First-principles data

beta-As2Te3 (R-3m) | vdW-DF-cx | theoretical occupied-unoccupied gap 0.197 eV
Bi3Te2S (P-3m1), Cd substituting for Bi (next to 3 Bi), 1 in 18 | DFT-LDA (remark: doubtful) | total spin moment ms of the cell 0.001 Bohr magnetons | largest atomic spin magnetic moment 0.000 Bohr magnetons
FePd6Al (P4/mmm), neutral Pd-on-Al antisite, 32-atom cell | r2SCAN+rVV10 | DOS near EF (about ±0.4 eV) 0.755 states/eV per atom | spin polarization near the Fermi level -22.51 % | total spin moment ms of the cell 18.32 Bohr magnetons | largest atomic spin magnetic moment 3.569 Bohr magnetons
Zr3Mn2Au (P4/mmm), (110) surface, 6.7 Å film | PBEsol+DMFT | highest long-lived on-site d-electron moment in the paramagnetic (PM) phase 1.669 Bohr magnetons | max. d-shell μ_inst 2.516 Bohr magnetons | m*/m_band 2.257
AuTiZr₂ (P4/mmm, #123), neutral Ti vacancy (VTi), 32-site supercell | HSE | DOS near EF (about ±0.4 eV) 0.690 states/eV per atom
ReVW₂S₈ (Pmm2, #25), substitutional P impurity at the S site (P_S) (site 4 of 4), on 1 of 16 sublattice sites | MACE-MPA-0+D3(BJ) (machine-learned potential) | substitution energy 1.09 eV
spinel Sn₃N₄ | GGA-PBEsol | average volume per atom 13.2 A^3/atom
Hf₆BGe₂ (P31m, #157) | MS0 | DOS near EF (about ±0.4 eV) 0.664 states/eV per atom
Sn2TeSe6, neutral Sn-on-Se antisite (next to 1 Sn and 2 Te) in a sheet, 27-atom cell | r²SCAN (remark: doubtful) | ionization energy 5.78 eV
MoW₃Se₃Te₅ (P3m1, #156), substitutional Pt impurity at the W site (PtW) (next to 6 Se), on 1 of 9 sublattice sites | PET-OMat-S (machine-learned potential) (remark: doubtful: it includes the strain energy of another functional's geometry) | substitution energy 1.93 eV
MgSc2Ir (Fm-3m), (110) surface, 9.4 Å film | r²SCAN | work function 3.99 eV
Ta₂Y₂C₃ (P1̄, #2), neutral C vacancy (VC) (next to 3 Ta and 3 Y), 35-atom supercell, referenced to the pure elements | HSE (remark: doubtful: it includes the strain energy of another functional's geometry) | defect formation enthalpy ΔHf 2.36 eV
Cu3Au-type Ir₃V, substitutional Cu impurity at the Ir site (Cu_Ir), on 1 of 24 sublattice sites | GGA-PBEsol | DOS near EF (about ±0.4 eV) 0.722 states/eV per atom
BaIr (R-3m), neutral Ir vacancy, 28-atom cell | GGA-PBEsol (remark: doubtful) | DOS near EF (about ±0.4 eV) 1.124 states/eV per atom | total spin moment ms of the cell 0.002 Bohr magnetons
double perovskite ZrLa₂MgO₆, (010) slab, thickness t = 11.5 Å | HISS+SOC | theoretical band-gap energy 5.33 eV
SnGe₂ (Imma, #74), (110) slab, H-capped slab of thickness 11.9 Å | r²SCAN | slab thickness between the outermost non-H nuclei 11.20 angstrom | shortest distance between non-H atoms 2.444 angstrom